Computed values

Crystal, Functional, Remark, Ev(bottom layer) - Ev(top layer) [eV]
ZrSeS/PtSSe bilayer, r2SCAN+rVV10 with HSE06 band edges, this method failed a lab check: barrier for holes, 0.206
SiH/BiBrTe bilayer, r2SCAN+rVV10 with HSE06 band edges, this method failed a lab check: barrier for holes, -0.356